Cu₂La₂O₅ (Pbam, orthorhombic), substitutional Be impurity at the Cu site (Be_Cu), 1 out of 8 | HSE06 | DOS within ~0.4 eV of E_F: 0.176 states/eV per atom
Al₄C₆Ti₃ (R3̄m, rhombohedral), neutral Ti vacancy (V_Ti) (site 1 of 2), periodic cell with 52 atoms | r²SCAN+rVV10 | DOS within ~0.4 eV of E_F: 0.233 states/eV per atom
AlCa₆Mg₅ (C2/m, monoclinic), neutral Mg vacancy (V_Mg) (site 3 of 3), periodic cell with 24 atoms | HISS | DOS within ~0.4 eV of E_F: 0.571 states/eV per atom
CHf₂Zn (P6₃/mmc, hexagonal) | PBEsol | DOS within ~0.4 eV of E_F: 0.598 states/eV per atom
A15 Cr₃Ge | LAK | DOS within ~0.4 eV of E_F: 0.744 states/eV per atom
Ba₃MgSr₅ (Imm2, orthorhombic) | PBEsol | DOS within ~0.4 eV of E_F: 1.250 states/eV per atom | excess enthalpy over a mechanical mixture of I4/mmm Ba₈Mg and I4/mmm Sr₈Mg: 4.682 meV atom⁻¹
NiTa₃ (Pm3̄n, cubic), substitutional Fe impurity at the Ni site (Fe_Ni), 1 out of 8 | HSE06 | DOS within ~0.4 eV of E_F: 0.643 states/eV per atom
Bi₃Ca₅ (P6₃/mcm, hexagonal), neutral Ca-on-Bi antisite (Ca_Bi), periodic cell with 32 atoms | r²SCAN+SOC | DOS within ~0.4 eV of E_F: 0.358 states/eV per atom
AlPd₃Pt₄ (C2/m, monoclinic) | r2SCAN | DOS within ~0.4 eV of E_F: 0.910 states/eV per atom
Sc4PtAu3 (Pmmm), neutral Au-on-Sc antisite (next to 4 Au, 4 Pt and 6 Sc), 32-atom cell | HSE06 | DOS within ~0.4 eV of E_F: 0.473 states/eV per atom
GaN₂SnZr₄ (P6̄m2, hexagonal) | PBEsol | DOS within ~0.4 eV of E_F: 0.407 states/eV per atom
AlB2-type MgB2 (P6/mmm), Ga substituting for B, 1 in 48 | PBEsol | DOS within ~0.4 eV of E_F: 0.227 states/eV per atom